Simulation summary

the C11b MoSi2(110) / C11b WSi2(110) junction, listed from the bottom up, strained by up to 0.2%, close-packed rows parallel | LAK + Landauer transport (remark: the same calculation in r2SCAN missed its lab check on sharp joins of pure metals; an idealized interface; sensitive to the cell, as the crystal has few channels) | resistance–area product (RA): 2.31 fΩ m² | mean electron reflection probability 1 − ⟨T⟩, incident from the bottom MoSi2 lead: 13.0 % | mean interface reflection probability for electrons from the upper WSi2: 29.1 % | Landauer G/A: 0.09123 ×10¹⁵ S/m²
Si(GeH3)2F-H + HF (Si-H cleavage in water, SiGe cluster model), 3 additional explicit water molecules, 1 M etchant, associative mechanism | r²SCAN-D4/SMD//B3LYP-D4 (remark: this method missed its lab check) | ΔG of the reactant complex vs. separated reactants (25 °C): 24.5 kJ/mol | Gibbs free energy difference ΔG at 25 °C of transition state 1 (Si-F formation accompanied by H transfer) with respect to the sum of the isolated reactants: 28.4 kJ/mol | ΔG of the adduct intermediate with respect to the separate reactants at 25 °C: 26.6 kJ/mol | Gibbs free energy ΔG at 25 °C of the second transition state, in which the Si–H bond breaks and hydrogen is transferred, referenced to infinitely separated reactants: 46.0 kJ/mol | ΔGPC relative to isolated reactants (T = 25 °C): -55.1 kJ/mol
F-covered NiAl(110) at a coverage of 8.7 F atoms/nm², starting from the clean surface, removal of one surface atom as AlF3(g), periodic surface cell, 0.92 nm² in area | rev-vdW-DF2//r²SCAN+rVV10 (remark: not checked against measurements; a rebuilt layer, which a real surface needn't reach; an upper bound) | removal energy of the most easily removed site found, with surface species providing any ligands: 3.63 eV
amorphous SiO2 with 4.1 OH per nm², reaction C5H9O2* + H2O → tBuCOOH + OH* at a full inhibitor layer of pivalic acid (bound by tBuCOOH + OH* → C5H9O2* + H2O; 2.8 per nm²), 1.45 nm² cell | r²SCAN+rVV10 (remark: one patch of a glass that a learned potential made; the slab has a lower form) | dTS(H–O) of the bond formed in the reaction: 1.26 angstrom | dTS(O–Si) of the bond formed in the reaction: 1.81 angstrom | O–H separation at the saddle point for the bond that breaks: 1.14 angstrom | O–Si separation at the saddle point for the bond that breaks: 3.26 angstrom | lower bound on the magnitude of the imaginary vibrational frequency at the transition state: 186 cm-1 | ZPE contribution to the energy of the transition state measured from the separated reactants: 0.04 eV